Calculated properties

* OH-terminated amorphous Al₂O₃ (7.2 OH nm⁻²), reaction O-H* + MoO2Cl2 → O-MoO2Cl* + HCl at a full inhibitor layer of benzotriazole (bound by benzotriazole + OH* → C6H4N3* + H2O; 3.6 per nm²), surface cell area 1.11 nm²: ωB97M-V//r²SCAN+rVV10 (remark: not checked against measurements; one patch of a glass that a learned potential made; the slab has a lower form) energy of the transition state with respect to the separated reactants 0.93 eV, energy barrier with respect to the adsorbed state 1.48 eV, energy change of reaction from isolated reactants to adsorbed products 0.27 eV, reaction energy from the separated reactants to the separated products 0.85 eV